When gaseous LiMe (name: methyllithium) is calculated with binary-encounter-Bethe (BEB) theory on G0W0 levels//ωB97X-D3(BJ) (remark: not checked against measurements), the kiz (Maxwellian, Te = 2 eV) is 8.1e-16 m³/s, the kiz (Maxwellian, Te = 3 eV) is 4.1e-15 m³/s, the kiz (Maxwellian, Te = 5 eV) is 1.8e-14 m³/s and the kiz (Maxwellian, Te = 10 eV) is 6.6e-14 m³/s.

We ran binary-encounter-Bethe (BEB) theory on Hartree-Fock orbitals with an ωB97M-V threshold on gaseous Mg(tBu)2 (name: bis(tert-butyl)magnesium) (remark: not checked against measurements) and found that its kiz (Maxwellian, Te = 2 eV) is 1.1e-15 m³/s, its kiz (Maxwellian, Te = 3 eV) is 6.9e-15 m³/s, its kiz (Maxwellian, Te = 5 eV) is 3.8e-14 m³/s and its kiz (Maxwellian, Te = 10 eV) is 1.8e-13 m³/s.

When gaseous WO(NMe2) (name: (dimethylamido)oxotungsten) is calculated with binary-encounter-Bethe (BEB) theory on G0W0 levels//ωB97X-D3(BJ) (remark: not checked against measurements), the kiz (Maxwellian, Te = 2 eV) is 8.4e-16 m³/s, the kiz (Maxwellian, Te = 3 eV) is 5.1e-15 m³/s, the kiz (Maxwellian, Te = 5 eV) is 2.7e-14 m³/s and the kiz (Maxwellian, Te = 10 eV) is 1.2e-13 m³/s.

We ran binary-encounter-Bethe (BEB) theory on G0W0 levels//ωB97X-D3(BJ) on gaseous C2H3F (name: fluoroethylene) (remark: not checked against measurements) and found that its kiz (Maxwellian, Te = 2 eV) is 8.1e-17 m³/s, its kiz (Maxwellian, Te = 3 eV) is 7.4e-16 m³/s, its kiz (Maxwellian, Te = 5 eV) is 5.5e-15 m³/s and its kiz (Maxwellian, Te = 10 eV) is 3.3e-14 m³/s.

When gaseous dmamp (name: 1-dimethylamino-2-methyl-2-propoxyl radical) is calculated with binary-encounter-Bethe (BEB) theory on G0W0 levels//ωB97X-D3(BJ) (remark: not checked against measurements), the kiz (Maxwellian, Te = 2 eV) is 5.2e-16 m³/s, the kiz (Maxwellian, Te = 3 eV) is 4e-15 m³/s, the kiz (Maxwellian, Te = 5 eV) is 2.6e-14 m³/s and the kiz (Maxwellian, Te = 10 eV) is 1.4e-13 m³/s.

We ran binary-encounter-Bethe (BEB) theory on Hartree-Fock orbitals with an ωB97M-V threshold on gaseous ZnCl2(NH3) (name: amminedichlorozinc) (remark: not checked against measurements) and found that its kiz (Maxwellian, Te = 2 eV) is 2.9e-16 m³/s.

We ran binary-encounter-Bethe (BEB) theory on G0W0 levels//ωB97X-D3(BJ) on gaseous TiEt (name: ethyltitanium) (remark: not checked against measurements) and found that its kiz (Maxwellian, Te = 2 eV) is 1.6e-15 m³/s, its kiz (Maxwellian, Te = 3 eV) is 7.5e-15 m³/s, its kiz (Maxwellian, Te = 5 eV) is 3.1e-14 m³/s and its kiz (Maxwellian, Te = 10 eV) is 1.1e-13 m³/s.

We ran binary-encounter-Bethe (BEB) theory on G0W0 levels//ωB97X-D3(BJ) on gaseous CoCp(NMe3) (name: (cyclopentadienyl)(trimethylamine)cobalt) (remark: not checked against measurements) and found that its kiz (Maxwellian, Te = 2 eV) is 2.4e-15 m³/s, its kiz (Maxwellian, Te = 3 eV) is 1.1e-14 m³/s, its kiz (Maxwellian, Te = 5 eV) is 5.2e-14 m³/s and its kiz (Maxwellian, Te = 10 eV) is 2.2e-13 m³/s.

We ran binary-encounter-Bethe (BEB) theory on G0W0 levels//ωB97X-D3(BJ) on gaseous Nb(O)Me (name: methyloxoniobium) (remark: not checked against measurements) and found that its kiz (Maxwellian, Te = 2 eV) is 8.2e-16 m³/s, its kiz (Maxwellian, Te = 3 eV) is 4.6e-15 m³/s, its kiz (Maxwellian, Te = 5 eV) is 2.2e-14 m³/s and its kiz (Maxwellian, Te = 10 eV) is 9.2e-14 m³/s.

When gaseous SiHClBr2 (name: dibromochlorosilane) is calculated with binary-encounter-Bethe (BEB) theory on G0W0 levels//ωB97X-D3(BJ) (remark: not checked against measurements), the kiz (Maxwellian, Te = 2 eV) is 3.2e-16 m³/s, the kiz (Maxwellian, Te = 3 eV) is 3.1e-15 m³/s, the kiz (Maxwellian, Te = 5 eV) is 2.1e-14 m³/s and the kiz (Maxwellian, Te = 10 eV) is 1.1e-13 m³/s.

We ran binary-encounter-Bethe (BEB) theory on G0W0 levels//ωB97X-D3(BJ) on gaseous Hf(OtBu)3 (name: tris(tert-butoxo)hafnium) (remark: not checked against measurements) and found that its kiz (Maxwellian, Te = 2 eV) is 2e-15 m³/s, its kiz (Maxwellian, Te = 3 eV) is 1.1e-14 m³/s, its kiz (Maxwellian, Te = 5 eV) is 6.5e-14 m³/s and its kiz (Maxwellian, Te = 10 eV) is 3.2e-13 m³/s.

When gaseous TiBr3 (name: titanium tribromide) is calculated with binary-encounter-Bethe (BEB) theory on G0W0 levels//ωB97X-D3(BJ) (remark: not checked against measurements), the kiz (Maxwellian, Te = 2 eV) is 4.7e-16 m³/s, the kiz (Maxwellian, Te = 3 eV) is 4.1e-15 m³/s, the kiz (Maxwellian, Te = 5 eV) is 2.7e-14 m³/s and the kiz (Maxwellian, Te = 10 eV) is 1.3e-13 m³/s.

When gaseous TaCl3(NMe2) (name: trichloro(dimethylamido)tantalum) is calculated with binary-encounter-Bethe (BEB) theory on G0W0 levels//ωB97X-D3(BJ) (remark: not checked against measurements), the kiz (Maxwellian, Te = 2 eV) is 8.5e-16 m³/s, the kiz (Maxwellian, Te = 3 eV) is 5.8e-15 m³/s, the kiz (Maxwellian, Te = 5 eV) is 3.5e-14 m³/s and the kiz (Maxwellian, Te = 10 eV) is 1.7e-13 m³/s.

When gaseous CuH(dmap) (name: (1-dimethylamino-2-propoxo)hydridocopper) is calculated with binary-encounter-Bethe (BEB) theory on G0W0 levels//ωB97X-D3(BJ) (remark: not checked against measurements), the kiz (Maxwellian, Te = 2 eV) is 5.1e-16 m³/s, the kiz (Maxwellian, Te = 3 eV) is 3.9e-15 m³/s, the kiz (Maxwellian, Te = 5 eV) is 2.5e-14 m³/s and the kiz (Maxwellian, Te = 10 eV) is 1.3e-13 m³/s.

We ran binary-encounter-Bethe (BEB) theory on G0W0 levels//ωB97X-D3(BJ) on gaseous Mo(NH2)3 (name: triamidomolybdenum) (remark: not checked against measurements) and found that its kiz (Maxwellian, Te = 2 eV) is 9.9e-16 m³/s, its kiz (Maxwellian, Te = 3 eV) is 5.9e-15 m³/s, its kiz (Maxwellian, Te = 5 eV) is 3e-14 m³/s and its kiz (Maxwellian, Te = 10 eV) is 1.3e-13 m³/s.

We ran binary-encounter-Bethe (BEB) theory on G0W0 levels//ωB97X-D3(BJ) on gaseous Si(OH)(OMe)2 (name: hydroxodimethoxosilicon) (remark: not checked against measurements) and found that its kiz (Maxwellian, Te = 2 eV) is 3.4e-16 m³/s, its kiz (Maxwellian, Te = 3 eV) is 2.6e-15 m³/s, its kiz (Maxwellian, Te = 5 eV) is 1.7e-14 m³/s and its kiz (Maxwellian, Te = 10 eV) is 9.1e-14 m³/s.

We ran binary-encounter-Bethe (BEB) theory on G0W0 levels//ωB97X-D3(BJ) on gaseous HfH3 (name: hafnium trihydride) (remark: not checked against measurements) and found that its kiz (Maxwellian, Te = 2 eV) is 5.6e-16 m³/s, its kiz (Maxwellian, Te = 3 eV) is 3.4e-15 m³/s, its kiz (Maxwellian, Te = 5 eV) is 1.7e-14 m³/s and its kiz (Maxwellian, Te = 10 eV) is 6.9e-14 m³/s.

When gaseous MoCpH2 (name: (cyclopentadienyl)dihydridomolybdenum) is calculated with binary-encounter-Bethe (BEB) theory on G0W0 levels//ωB97X-D3(BJ) (remark: not checked against measurements), the kiz (Maxwellian, Te = 2 eV) is 1e-15 m³/s, the kiz (Maxwellian, Te = 3 eV) is 6.4e-15 m³/s, the kiz (Maxwellian, Te = 5 eV) is 3.4e-14 m³/s and the kiz (Maxwellian, Te = 10 eV) is 1.5e-13 m³/s.

We ran binary-encounter-Bethe (BEB) theory on G0W0 levels//ωB97X-D3(BJ) on gaseous ScCl2(SMe) (name: dichloro(methanethiolato)scandium) (remark: not checked against measurements) and found that its kiz (Maxwellian, Te = 2 eV) is 5e-16 m³/s, its kiz (Maxwellian, Te = 3 eV) is 4.2e-15 m³/s, its kiz (Maxwellian, Te = 5 eV) is 2.7e-14 m³/s and its kiz (Maxwellian, Te = 10 eV) is 1.3e-13 m³/s.

When gaseous WF5(NCO) (name: pentafluoro(isocyanato)tungsten) is calculated with binary-encounter-Bethe (BEB) theory on G0W0 levels//ωB97X-D3(BJ) (remark: not checked against measurements), the kiz (Maxwellian, Te = 2 eV) is 5.2e-17 m³/s, the kiz (Maxwellian, Te = 3 eV) is 7.6e-16 m³/s, the kiz (Maxwellian, Te = 5 eV) is 8e-15 m³/s and the kiz (Maxwellian, Te = 10 eV) is 6.1e-14 m³/s.

When gaseous MoFCl4 (name: tetrachlorofluoromolybdenum) is calculated with binary-encounter-Bethe (BEB) theory on Hartree-Fock orbitals with an ωB97M-V threshold (remark: not checked against measurements; its ionization threshold is unsure), the kiz (Maxwellian, Te = 2 eV) is 2e-16 m³/s and the kiz (Maxwellian, Te = 3 eV) is 2.1e-15 m³/s.

When gaseous VMe3 (name: trimethylvanadium) is calculated with binary-encounter-Bethe (BEB) theory on Hartree-Fock orbitals with an ωB97M-V threshold (remark: not checked against measurements), the kiz (Maxwellian, Te = 2 eV) is 4.7e-16 m³/s.

We ran binary-encounter-Bethe (BEB) theory on G0W0 levels//ωB97X-D3(BJ) on gaseous Rh(Me-amd)(C2H4)2 (name: (N,N'-dimethylacetamidinato)bis(ethylene)rhodium) (remark: not checked against measurements) and found that its kiz (Maxwellian, Te = 2 eV) is 2.1e-15 m³/s, its kiz (Maxwellian, Te = 3 eV) is 1.2e-14 m³/s, its kiz (Maxwellian, Te = 5 eV) is 6.2e-14 m³/s and its kiz (Maxwellian, Te = 10 eV) is 2.8e-13 m³/s.

When gaseous Pt(PF3) (name: (trifluorophosphine)platinum) is calculated with binary-encounter-Bethe (BEB) theory on G0W0 levels//ωB97X-D3(BJ) (remark: not checked against measurements), the kiz (Maxwellian, Te = 2 eV) is 6.1e-16 m³/s, the kiz (Maxwellian, Te = 3 eV) is 4e-15 m³/s, the kiz (Maxwellian, Te = 5 eV) is 2.1e-14 m³/s and the kiz (Maxwellian, Te = 10 eV) is 9.7e-14 m³/s.

We ran binary-encounter-Bethe (BEB) theory on G0W0 levels//ωB97X-D3(BJ) on gaseous Co(OH) (name: hydroxocobalt) (remark: not checked against measurements; spin-contaminated) and found that its kiz (Maxwellian, Te = 2 eV) is 3.3e-16 m³/s, its kiz (Maxwellian, Te = 3 eV) is 2.1e-15 m³/s, its kiz (Maxwellian, Te = 5 eV) is 1.1e-14 m³/s and its kiz (Maxwellian, Te = 10 eV) is 4.7e-14 m³/s.

We ran binary-encounter-Bethe (BEB) theory on G0W0 levels//ωB97X-D3(BJ) on gaseous Ni(dmap)2 (name: bis(1-dimethylamino-2-propoxo)nickel) (remark: not checked against measurements) and found that its kiz (Maxwellian, Te = 2 eV) is 1.4e-15 m³/s, its kiz (Maxwellian, Te = 3 eV) is 9.5e-15 m³/s, its kiz (Maxwellian, Te = 5 eV) is 5.6e-14 m³/s and its kiz (Maxwellian, Te = 10 eV) is 2.9e-13 m³/s.

When gaseous Y(MeCp)2 (name: bis(methylcyclopentadienyl)yttrium) is calculated with binary-encounter-Bethe (BEB) theory on G0W0 levels//ωB97X-D3(BJ) (remark: not checked against measurements), the kiz (Maxwellian, Te = 2 eV) is 5.5e-15 m³/s, the kiz (Maxwellian, Te = 3 eV) is 2.1e-14 m³/s, the kiz (Maxwellian, Te = 5 eV) is 8.1e-14 m³/s and the kiz (Maxwellian, Te = 10 eV) is 3.1e-13 m³/s.

When gaseous RhFCl (name: chlorofluororhodium) is calculated with binary-encounter-Bethe (BEB) theory on Hartree-Fock orbitals with an ωB97M-V threshold (remark: not checked against measurements), the kiz (Maxwellian, Te = 2 eV) is 1.2e-16 m³/s, the kiz (Maxwellian, Te = 3 eV) is 1.2e-15 m³/s and the kiz (Maxwellian, Te = 5 eV) is 9e-15 m³/s.

We ran binary-encounter-Bethe (BEB) theory on G0W0 levels//ωB97X-D3(BJ) on gaseous GaCl2(OtBu) (name: (tert-butoxo)dichlorogallium) (remark: not checked against measurements) and found that its kiz (Maxwellian, Te = 2 eV) is 3.2e-16 m³/s, its kiz (Maxwellian, Te = 3 eV) is 3.3e-15 m³/s, its kiz (Maxwellian, Te = 5 eV) is 2.5e-14 m³/s and its kiz (Maxwellian, Te = 10 eV) is 1.4e-13 m³/s.

We ran binary-encounter-Bethe (BEB) theory on G0W0 levels//ωB97X-D3(BJ) on gaseous SiF3(NH2) (name: aminotrifluorosilane) (remark: not checked against measurements) and found that its kiz (Maxwellian, Te = 2 eV) is 4.4e-17 m³/s, its kiz (Maxwellian, Te = 3 eV) is 5.3e-16 m³/s, its kiz (Maxwellian, Te = 5 eV) is 5e-15 m³/s and its kiz (Maxwellian, Te = 10 eV) is 3.7e-14 m³/s.

When gaseous BMeCl2 (name: dichloro(methyl)borane) is calculated with binary-encounter-Bethe (BEB) theory on G0W0 levels//ωB97X-D3(BJ) (remark: not checked against measurements), the kiz (Maxwellian, Te = 2 eV) is 1.6e-16 m³/s, the kiz (Maxwellian, Te = 3 eV) is 1.7e-15 m³/s, the kiz (Maxwellian, Te = 5 eV) is 1.3e-14 m³/s and the kiz (Maxwellian, Te = 10 eV) is 7.7e-14 m³/s.

When gaseous P4 (name: tetraphosphorus) is calculated with binary-encounter-Bethe (BEB) theory on G0W0 levels//ωB97X-D3(BJ) (remark: not checked against measurements), the kiz (Maxwellian, Te = 2 eV) is 8.1e-16 m³/s, the kiz (Maxwellian, Te = 3 eV) is 5.8e-15 m³/s, the kiz (Maxwellian, Te = 5 eV) is 3.2e-14 m³/s and the kiz (Maxwellian, Te = 10 eV) is 1.4e-13 m³/s.